Within r2SCAN, Au2BaCaGa2 in P-3m1, trigonal is found to have an interband part of Im ε(ω) at a photon energy of 0.5 eV of 23, an interband part of Im ε(ω) at a photon energy of 0.75 eV of 16, an interband part of Im ε(ω) at a photon energy of 1 eV of 15, an interband part of Im ε(ω) at a photon energy of 1.25 eV of 18, an interband part of Im ε(ω) at a photon energy of 1.5 eV of 26 and an interband part of Im ε(ω) at a photon energy of 2 eV of 18.

Within r2SCAN, BaF8PbZn2 in I-4, tetragonal is found to have a principal EFG component V_zz at the Ba site of -4.29 ×10²¹ V/m², an EFG asymmetry (Ba) of 0.00, a Ba NQCC (absolute value) of 24.5 MHz, a highest ν_NQR(Ba) of 12.2 MHz, a principal EFG component V_zz at the Pb site of -2.07 ×10²¹ V/m² and an EFG asymmetry (Pb) of 0.00.

Within HSE06, cubic double perovskite barium holmium tantalate (remark: 4f levels left out) is found to have a calculated band gap E_g of 5.0 eV.

Bi2Cs3S6Sc in C2/m, monoclinic was studied in r2SCAN+rVV10 shifted to the HSE06 gap, where its calculated energy difference ΔE (absorption onset minus band gap) equals 0.51 eV, its lowest photon energy with direct absorption coefficient α_dir ≥ 10 μm⁻¹ equals 3.13 eV, its absorption coefficient at 589 nm from direct transitions equals 0.00 per μm and its ideal solar cell efficiency for a 0.5 μm thick absorber with direct absorption only equals 4.4 %.

CeCsF4 in Pnma, orthorhombic was studied in r2SCAN+U, where its electron occupation of the 2p subshell per fluorine atom equals 5.6 and its centre of gravity of the occupied F 2p states with respect to the top of the valence band equals -5.07 eV.

Within r2SCAN+rVV10, CdCsHoTe3 in Cmcm, orthorhombic is found to have an average Bader charge of Cs of 0.78 e, an average Bader charge of Ho of 1.80 e, an average Bader charge of Cd of 0.48 e and an average Bader charge of Te of -1.02 e.

Within r2SCAN with spin–orbit coupling, Mg2O7Ta2 in P-1, triclinic is found to have a r2SCAN gap with SOC of 4.47 eV.

Within r2SCAN+rVV10, Cs3Sc2Se6Y in C2/m, monoclinic is found to have a principal EFG component V_zz at the Y site of 1.96 ×10²¹ V/m², an EFG asymmetry (Y) of 0.12, a principal EFG component V_zz at the Sc site of 0.34 ×10²¹ V/m², an EFG asymmetry (Sc) of 0.20, a Sc NQCC (absolute value) of 1.79 MHz and a highest ν_NQR(Sc) of 0.381 MHz.

Within r2SCAN+rVV10, C14H10BrNO2 in P-1, triclinic is found to have a nearest-neighbour bond length d(C–H) of 1.08 Å, a nearest-neighbour bond length d(C–O) of 1.21 Å, a shortest C–C bond length of 1.37 Å, a nearest-neighbour bond length d(C–N) of 1.37 Å and a nearest-neighbour bond length d(C–Br) of 1.90 Å.

As4Co3La2Pd in P-4m2, tetragonal was studied in r2SCAN, where its largest on-site spin moment (sphere-integrated) equals 1.71 μ_B.

Within r2SCAN+rVV10 shifted to the HSE06 gap, MgSe2Zn in Cm, monoclinic is found to have a refractive index at 589 nm normal to the ab plane of 2.37, a n_a(589 nm) of 2.38 and a b-axis refractive index at 589 nm of 2.39.

Within r2SCAN, Ga2NbRh3 in P4/mmm, tetragonal is found to have a Ga NQCC (absolute value) of 6.29 MHz and a highest ν_NQR(Ga) of 3.15 MHz.